First-principles data

According to r²SCAN+rVV10, C13H14Br2Ti in C2/c has a mean Bader charge (Ti) of 1.79 e, a mean Bader charge (C) of -0.12 e, a mean Bader charge (H) of 0.07 e and a mean Bader charge (Br) of -0.61 e.

At the DFT (r2SCAN) level, LaRh6Si4 in P-6m2 shows a mean Bader charge (La) of 1.57 e, a mean Bader charge (Rh) of -0.67 e and a mean Bader charge (Si) of 0.61 e.

At the DFT (r2SCAN) level, AlCo2 in Cmmm shows a mean Bader charge (Co) of -0.97 e and a mean Bader charge (Al) of 1.94 e.

According to DFT (r2SCAN), ordered Zr1.5Ti0.5Rh in P4mm has a mean Bader charge (Zr) of 0.87 e, a mean Bader charge (Ti) of 0.92 e and a mean Bader charge (Rh) of -1.65 e.

At the DFT (r2SCAN) level, ZnCu2NiLa in Imm2 shows a mean Bader charge (La) of 1.47 e, a mean Bader charge (Ni) of -0.64 e, a mean Bader charge (Cu) of -0.39 e and a mean Bader charge (Zn) of -0.04 e.

According to DFT (r2SCAN), GaPtRhMg in F-43m has a mean Bader charge (Mg) of 1.63 e, a mean Bader charge (Rh) of -0.83 e, a mean Bader charge (Pt) of -1.42 e and a mean Bader charge (Ga) of 0.63 e.

According to DFT (r2SCAN), Pt3RhSb4 in P2/m has a mean Bader charge (Rh) of -0.44 e, a mean Bader charge (Pt) of -0.72 e and a mean Bader charge (Sb) of 0.65 e.

At the DFT (r2SCAN) level, Pt5Sr2Ge4 in Fmmm shows a mean Bader charge (Sr) of 1.47 e, a mean Bader charge (Pt) of -0.85 e and a mean Bader charge (Ge) of 0.33 e.

According to DFT (r2SCAN), RuPt4 in R-3m has a mean Bader charge (Ru) of 0.33 e and a mean Bader charge (Pt) of -0.08 e.

At the DFT (r2SCAN) level, Al2TbGe2 in P-3m1 shows a mean Bader charge (Tb) of 1.53 e, a mean Bader charge (Al) of 1.72 e and a mean Bader charge (Ge) of -2.49 e.

At the r²SCAN+U level, Co2Fe3SnP6O24 in P1 shows a mean Bader charge (Co) of 1.61 e, a mean Bader charge (Fe) of 2.06 e, a mean Bader charge (Sn) of 2.75 e, a mean Bader charge (P) of 3.90 e and a mean Bader charge (O) of -1.48 e.

At the r²SCAN+rVV10 level, NiTa2S4 in P-3m1 shows a mean Bader charge (Ni) of 0.63 e, a mean Bader charge (Ta) of 1.69 e and a mean Bader charge (S) of -1.00 e.

According to DFT (r2SCAN), Zn8PdTi2 in C2/m has a mean Bader charge (Ti) of 1.03 e, a mean Bader charge (Pd) of -0.65 e and a mean Bader charge (Zn) of -0.18 e.

According to r²SCAN+rVV10, Ca2SrSe3 in Immm has a mean Bader charge (Sr) of 1.49 e, a mean Bader charge (Ca) of 1.51 e and a mean Bader charge (Se) of -1.50 e.

According to DFT (r2SCAN), ZrSc2N in Immm has a mean Bader charge (Sc) of 1.25 e, a mean Bader charge (Zr) of -0.40 e and a mean Bader charge (N) of -2.10 e.

According to r²SCAN+rVV10, RbNbOBr4 in C2 has a mean Bader charge (Rb) of 0.84 e, a mean Bader charge (Nb) of 2.42 e, a mean Bader charge (O) of -1.04 e and a mean Bader charge (Br) of -0.56 e.

At the r²SCAN+U level, OsNiBa2O6 in P-3m1 shows a mean Bader charge (Ba) of 1.62 e, a mean Bader charge (Ni) of 1.36 e, a mean Bader charge (Os) of 2.47 e and a mean Bader charge (O) of -1.18 e.

According to r²SCAN+rVV10, K2Sc2ZrTe6 in C2/m has a mean Bader charge (K) of 0.80 e, a mean Bader charge (Sc) of 1.70 e, a mean Bader charge (Zr) of 1.86 e and a mean Bader charge (Te) of -1.14 e.

At the DFT (r2SCAN) level, Sr3Pt2Ge4 in C2/m shows a mean Bader charge (Sr) of 1.39 e, a mean Bader charge (Pt) of -1.32 e and a mean Bader charge (Ge) of -0.38 e.

According to DFT (r2SCAN), ordered SrMg0.5Zn1.5 in Imm2 has a mean Bader charge (Sr) of 1.32 e, a mean Bader charge (Mg) of 0.73 e and a mean Bader charge (Zn) of -1.12 e.

According to r²SCAN+rVV10, MnNiTe2 in P2_1/c has a mean Bader charge (Ni) of -0.12 e, a mean Bader charge (Mn) of 0.86 e and a mean Bader charge (Te) of -0.37 e.

According to DFT (r2SCAN), rhombohedral Y2Fe17N3 in R-3m has a mean Bader charge (Y) of 1.79 e, a mean Bader charge (Fe) of 0.06 e and a mean Bader charge (N) of -1.53 e.

According to DFT (r2SCAN), TiMnAl6 in P4/mmm has a mean Bader charge (Ti) of 0.88 e, a mean Bader charge (Mn) of -0.88 e and a mean Bader charge (Al) of 0.00 e.

According to DFT (r2SCAN), LaSrON in P4/mmm has a mean Bader charge (Sr) of 1.49 e, a mean Bader charge (La) of 1.86 e, a mean Bader charge (O) of -1.49 e and a mean Bader charge (N) of -1.86 e.